{"formula": "V₅C₄N", "sg": "R3̄m, no. 166", "xc": "PBEsol+DMFT", "largest lasting magnetic moment of any d shell in the paramagnetic regime [μ_B]": 0.243, "largest unscreened (instantaneous) d-shell local moment [μ_B]": 1.760, "quasiparticle mass enhancement 1/Z": 1.268}
{"formula": "PdNi₂Zn", "sg": "P4/mmm, no. 123", "xc": "PBEsol+DMFT", "largest lasting magnetic moment of any d shell in the paramagnetic regime [μ_B]": 0.404, "largest unscreened (instantaneous) d-shell local moment [μ_B]": 0.998, "quasiparticle mass enhancement 1/Z": 2.618}